First-principles data

crystal; method; remark; activation barrier from the adsorbed reactant [eV]; energy of the transition state relative to the gas-phase reactant [eV]
CH₂NH* dissociation into CH₂* and NH* on the Al/Sc-terminated Al₃Sc(111) surface; r2SCAN+rVV10//rev-vdW-DF2; the same calculation in rev-vdW-DF2 missed its lab check; 1.10; -1.21